Computed values

Formula & Space group & System & Method & Remark & E_vac − EF [eV] \\
\hline
ZrBi & P4/nmm, no. 129 & (001) face, slab thickness = 6.3 Å & SG4 & - & 4.37 \\
Zr2VTe4 & C2/m, no. 12 & (110) face, slab thickness = 11.2 Å & HSE06 & doubtful: this k-mesh is coarse for a metal & 4.45 \\
MnSnSe4 & C2/m, no. 12 & 2D sheet, 2-layer slab & PBEsol+SOC & - & 5.63 \\
Mg2Pt3Al & Cmmm, no. 65 & (010) face, slab thickness = 6.2 Å & LDA & - & 4.48 \\
PtSbAs & P21/c, no. 14 & (001) face, slab thickness = 9.4 Å & HSE06 & - & 4.95 \\
NbRhAl2 & - & (110) film, about 8 Å thick (on the ordered crystal's own axes), with Ru for the outermost Al & vdW-DF3-opt1 & - & 5.00 \\
NbPd2Al3 & P4/mmm & (101) surface, 8.5 Å film & MS-PBEl & - & 4.27 \\
EuCuOSe & P4/nmm, no. 129 & (100) face, slab thickness = 3.9 Å & PBEsol+SOC & - & 5.00 \\